When gaseous InF(NH2)2⁻ (doublet, anion of: diamidofluoroindium) is calculated with ωB97X-D3(BJ), the Hirshfeld charge on the In atom is 0.22 e, the Hirshfeld charge on the F atom is -0.48 e, the Hirshfeld charge on each amido ligand is -0.38 e, the Hirshfeld spin population on the In atom is 0.71, the Hirshfeld spin population on the F atom is 0.04 and the Hirshfeld spin population on each amido ligand is 0.11.

When gaseous InMe2(SMe)⁻ (doublet, anion of: (methanethiolato)dimethylindium) is calculated with ωB97X-D3(BJ), the Hirshfeld charge on the In atom is 0.12 e, the Hirshfeld charge on each methyl ligand is -0.33 e, the Hirshfeld charge on the methanethiolato ligand is -0.45 e, the Hirshfeld spin population on the In atom is 0.71, the Hirshfeld spin population on each methyl ligand is 0.1 and the Hirshfeld spin population on the methanethiolato ligand is 0.09.